{"formula": "MgY2Te4", "sg": "R-3m", "xc": "GW (G0W0 from r2SCAN)", "calculated band gap [eV]": 2.06}
{"formula": "CaYSeS", "sg": "R3m", "xc": "r²SCAN", "formation enthalpy [eV atom⁻¹]": -2.25}
{"formula": "MnAl2TiO6", "sg": "R3", "case": "-0.5% biaxial strain in the (0001) plane", "xc": "r2SCAN+rVV10", "remark": "not the ground state", "V/N [Å3/atom]": 9.4}
{"formula": "C6H16O14", "sg": "P-1", "case": "external pressure of 8 GPa", "xc": "HSE06+D3", "calculated band gap [eV]": 7.35}
{"formula": "Mo8Cr", "sg": "I4/mmm", "case": "(001) plane strained biaxially by +2%", "xc": "r²SCAN", "unit cell dimension a [Å]": 9.543, "length of lattice vector c [Å]": 3.087, "density ρ [g cm⁻³]": 9.681, "avg. NN distance rNN [Å]": 2.703, "minimum first-shell distance around Mo [Å]": 2.693, "longest center-to-vertex distance in the Mo coordination polyhedron [Å]": 3.212}
{"formula": "Mn2Co4SiGe", "sg": "P4/mmm", "xc": "PBEsol+SOC", "electronic DOS in a window of about ±0.2 eV centered on the Fermi energy [states/eV per atom]": 0.305, "largest single-site spin moment (m_max) [μ_B]": 3.043, "maximum absolute local orbital moment [μ_B]": 0.027}
{"formula": "SrCd5", "sg": "F-43m", "xc": "DFT-LDA", "V/N [Å3/atom]": 22.9}
{"formula": "TiTaCr4", "sg": "F-43m", "xc": "LAK", "electronic DOS in a window of about ±0.2 eV centered on the Fermi energy [states/eV per atom]": 0.519}